Simulation summary

Compound, Space group, Theory, Mean distance from C to its nearest neighbour [Å], Mean distance from Ge to its nearest neighbour [Å]
Si8Ge3C, Pm, PBEsol, 1.916, 2.135